At the r²SCAN+rVV10 level, monoclinic Pd3IrTe8 (C2/m) shows a colour CIELAB (L*) of 85, a colour CIELAB (a*) of -1, a colour CIELAB (b*) of 3 and a colour CIELAB (C*) of 3.
At the r²SCAN level, rhombohedral Ag6Zn2Ga3 (R-3m) shows a colour CIELAB (L*) of 93, a colour CIELAB (a*) of 0.00, a colour CIELAB (b*) of 1 and a colour CIELAB (C*) of 1.
At the r²SCAN level, hexagonal YRh3Cu2 (P6/mmm) shows a colour CIELAB (L*) of 86, a colour CIELAB (a*) of -1, a colour CIELAB (b*) of 5 and a colour CIELAB (C*) of 5.
At the r²SCAN level, monoclinic Cu2Au3Ga2 (C2/m) shows a colour CIELAB (L*) of 88, a colour CIELAB (a*) of 0.00, a colour CIELAB (b*) of 10 and a colour CIELAB (C*) of 10.